Simulation summary

An O atom (bonded to 2 In, 1 Ga and 1 Zn; 2.84 Å from the defect) at an O vacancy (charge +2; the missing O was bonded to 2 In and 1 Zn; nearest metals In at 2.3 Å, In at 2.6 Å, Zn at 2.8 Å, Ga at 2.9 Å and Ga at 3.4 Å) in In-Ga-Zn oxide (amorphous, 3:2:1 metal atomic ratio) was studied in r2SCAN meta-GGA (remark: such values missed their lab check; a learned potential made the glass), where its ¹⁷O quadrupole coupling C_Q (eQV_zz/h) equals -2.42 MHz and its electric field gradient asymmetry parameter equals 0.83.